Calculated properties

Sc in place of Al paired with Sc in place of Al at the 180° domain wall on (10-10) in wurtzite AlN (the zigzag inversion boundary IDB*, charge 0, defect at (0.333, 0.667, 0) and (-0.333, 0.333, -0.5) of the non-polar parent's cell, one defect per 93 Å² of wall, wall moving held flat) was studied in PBEsol on r2SCAN+rVV10 geometries (remark: not checked against measurements), where its overall migration barrier of the domain wall past the defect in the easier direction equals 3.030 eV, its maximum cumulative energy rise as the domain wall passes the defect, harder direction equals 3.069 eV and its total barrier to moving the same area of domain wall with no defect present equals 2.868 eV.